DFT results

compound  case  method  remark  result
gaseous Cd(OH)2  name: dihydroxocadmium  CCSD(T)//ωB97X-D3(BJ)  not checked against measurements  vertical IP 10.82 eV; adiabatic ionisation energy 10.46 eV; vertical electron affinity EA_v 0.20 eV; adiabatic electron affinity E_ea 0.69 eV; vertical detachment energy of the anion 1.54 eV
gaseous Ga(SiCl3)Cl2  name: dichloro(trichlorosilyl)gallium  r2SCAN-D4//ωB97X-D3(BJ)  not checked against measurements  vertical IP 10.06 eV; adiabatic ionisation energy 9.50 eV; vertical electron affinity EA_v 1.07 eV; adiabatic electron affinity E_ea 2.17 eV; vertical detachment energy of the anion 3.23 eV
gaseous Se(NMe2)  name: (dimethylamido)selenium  PBE0-D3(BJ)//ωB97X-D3(BJ)  not checked against measurements  vertical IP 7.82 eV; adiabatic ionisation energy 7.80 eV; vertical electron affinity EA_v 0.78 eV; adiabatic electron affinity E_ea 1.31 eV; vertical detachment energy of the anion 1.65 eV
gaseous GeMe2Cl  name: chlorodimethylgermanium  CCSD(T)//ωB97X-D3(BJ)  not checked against measurements  vertical IP 8.02 eV; adiabatic ionisation energy 6.94 eV; vertical electron affinity EA_v 1.27 eV; adiabatic electron affinity E_ea 2.06 eV; vertical detachment energy of the anion 2.69 eV
gaseous BS  name: boron monosulfide  PBE0-D3(BJ)//ωB97X-D3(BJ)  not checked against measurements  vertical IP 11.28 eV; adiabatic ionisation energy 11.09 eV; vertical electron affinity EA_v 2.05 eV; vertical detachment energy of the anion 2.26 eV
gaseous Si(OH)(OEt)2  name: diethoxo(hydroxo)silicon  PBE0-D3(BJ)//ωB97X-D3(BJ)  not checked against measurements  vertical IP 7.63 eV; adiabatic ionisation energy 6.13 eV; vertical electron affinity EA_v 0.38 eV; adiabatic electron affinity E_ea 1.31 eV; vertical detachment energy of the anion 2.29 eV
gaseous BFCl  name: chlorofluoroboron  PBE0-D3(BJ)//ωB97X-D3(BJ)  not checked against measurements  vertical IP 9.61 eV; vertical electron affinity EA_v 0.61 eV; adiabatic electron affinity E_ea 1.18 eV; vertical detachment energy of the anion 2.15 eV
gaseous AlMe3(thf)  name: trimethyl(tetrahydrofuran)aluminium  B2GP-PLYP-D3(BJ)//ωB97X-D3(BJ)  not checked against measurements  vertical IP 8.72 eV; adiabatic ionisation energy 7.58 eV
gaseous ZnMe  name: methylzinc  ωB97M-V//ωB97X-D3(BJ)  not checked against measurements  vertical IP 7.30 eV; adiabatic ionisation energy 7.25 eV; vertical electron affinity EA_v 0.73 eV; adiabatic electron affinity E_ea 0.81 eV; vertical detachment energy of the anion 0.85 eV
gaseous SnH2(vinyl)  name: dihydrido(vinyl)tin  CCSD(T)//ωB97X-D3(BJ)  not checked against measurements  vertical IP 7.78 eV; adiabatic ionisation energy 7.03 eV; vertical electron affinity EA_v 1.27 eV; adiabatic electron affinity E_ea 1.91 eV; vertical detachment energy of the anion 2.41 eV
gaseous W(CO)4(OH2)  name: aquatetracarbonyltungsten  ωB97M-V//ωB97X-D3(BJ)  not checked against measurements  vertical IP 7.35 eV; vertical electron affinity EA_v 0.74 eV; adiabatic electron affinity E_ea 1.19 eV; vertical detachment energy of the anion 1.68 eV
gaseous Ru(allyl)I  name: (allyl)iodoruthenium  CCSD(T)//ωB97X-D3(BJ)  not checked against measurements  vertical IP 7.98 eV; adiabatic electron affinity E_ea 1.99 eV